{"compound": "rock-salt titanium monocarbide", "space_group": "Fm3̄m", "system": "uniaxial strain ∥ [001]: +1.5%", "method": "r2SCAN meta-GGA", "ρλ figure of merit for c-axis transport [10⁻¹⁶ Ω m²]": 23.23, "energy relative to the unstrained structure [meV atom⁻¹]": 3.051, "tension-positive uniaxial stress [GPa]": 6.441}